Computed values

Compound & Symmetry & Case & Theory & Remark & Electron band mass [m_0] \\
\hline
Ag$_2$HgSiSeTe$_3$ & Cm, #8 & - & mBJ & - & 0.14 \\
Sr2LaTaO6 & R-3 & - & DFT-r2SCAN & - & 0.72 \\
CdZrO$_3$ & Pnma, #62 & - & DFT-PBEsol & - & 0.35 \\
C$_3$H$_5$N$_3$O$_8$ & Cmc2$_1$, #36 & - & DFT (LDA) & doubtful & 6.87 \\
rhodochrosite (manganese carbonate) & R$\bar{3}$c, #167 & -2% uniaxial deformation along [0001] & DFT-r2SCAN & - & 1.31 \\
NiAs-type MgTe & P6$_3$/mmc, #194 & uniaxially strained by -1% along [11-20] & DFT-r2SCAN & - & 0.29 \\
Li$_2$YScSe$_4$ & P2/m, #10 & - & DFT-PBEsol & doubtful & 0.48 \\
C7H6FN3O4S2 & P1 & +2.4% biaxial strain in the (001) plane, other dimensions held & optB88-vdW & doubtful & 8.54 \\
SrAg$_2$Se$_2$ & C2/c, #15 & - & mTASK & - & 0.27 \\
ordered As$_2$Te$_{1.5}$S$_{1.5}$ & Cm, #8 & (001) biaxial strain, ε = +2.4% & HSE06+D3 & doubtful & 0.28 \\
CO$_2$ & R-3m, #166 & - & r2SCAN+D3(BJ) & - & 0.80 \\
MgGa$_2$SnO$_6$ & R3, #146 & - & DFT-HSE06 & - & 0.27 \\